First-principles data

Q: What does ωB97M-V//ωB97X-D3(BJ) give for the gas-phase dissociation SiHCl2⁺ → SiHCl + Cl⁺ (remark: not checked against measurements)?
A: The dissociation energy (T = 0 K) is 8.55 eV.

Q: What does ωB97M-V//ωB97X-D3(BJ) give for the gas-phase dissociation Et2S2⁻ → CH3CH2SSCH2CH2⁻ (as loosely held pieces) + H (parent molecule: diethyl disulfide) (remark: not checked against measurements)?
A: The dissociation energy (T = 0 K) is 2.25 eV.